Simulation summary

Compound; System; Functional; Remark; Result
reaction Ru(cyclo[C(CH2CH2)CHCHCHCH])(dmpd)* → Ru(dmpd)* + cyclo[C(CH2CH2)CHCHCHCH]* on Ru(10-11); dmpd: 2,4-dimethylpentadienyl; optB88-vdW//rev-vdW-DF2; this method puts whole depositions too far uphill; energy of reaction with all species adsorbed separately -0.22 eV
Mo(110) clean surface; "reaction W(CO)5* → W(CO)4* + CO* (further dissociation; following W(CO)6 → W(CO)5* + CO*; the grafted W is bonded to four Mo of the surface), 1.12 nm² supercell"; rev-vdW-DF2//r2SCAN+rVV10; "not checked against measurements; the initial surface has a lower form"; "net energy change on reaction, ΔE 0.29 eV; reaction energy to the product at the most stable site found 0.01 eV"